DFT results

With HSE06 with spin–orbit coupling, we obtain for electrons in CsLuS2 (R-3m) a max. power factor/τ (T = 300 K) of 11 ×10¹⁰ W/(m K² s), a max. power factor/τ (T = 600 K) of 30 ×10¹⁰ W/(m K² s) and a max. power factor/τ (T = 900 K) of 54 ×10¹⁰ W/(m K² s).

Calculations on conduction-band electrons in Na2HgPb (F-43m, No. 216) with r2SCAN with spin–orbit coupling (remark: The undoped crystal's own electrons and holes change the coefficient by 10 μV/K or more up to 10²⁰ per cm³ at 300 K, up to 10²¹ at 600 K and up to 10²¹ at 900 K, and the second set's often at heavier doping and lower temperature too. Those values hang on the overlap, and on giving electrons and holes the same relaxation time. r2SCAN can close a real gap. HSE06 gives these bands no gap) yield a max. power factor/τ (T = 300 K) of 7.6 ×10¹⁰ W/(m K² s), a max. power factor/τ (T = 600 K) of 28 ×10¹⁰ W/(m K² s) and a max. power factor/τ (T = 900 K) of 58 ×10¹⁰ W/(m K² s).

With r2SCAN with spin–orbit coupling, we obtain for conduction-band electrons in Sr3Te2S (P-3m1, No. 164) a max. power factor/τ (T = 300 K) of 10 ×10¹⁰ W/(m K² s), a max. power factor/τ (T = 600 K) of 29 ×10¹⁰ W/(m K² s) and a max. power factor/τ (T = 900 K) of 50 ×10¹⁰ W/(m K² s).

Calculations on holes in Cs2Te (Pnma, No. 62) with r2SCAN with spin–orbit coupling yield a max. power factor/τ (T = 300 K) of 5.7 ×10¹⁰ W/(m K² s), a max. power factor/τ (T = 600 K) of 7.7 ×10¹⁰ W/(m K² s) and a max. power factor/τ (T = 900 K) of 8.6 ×10¹⁰ W/(m K² s).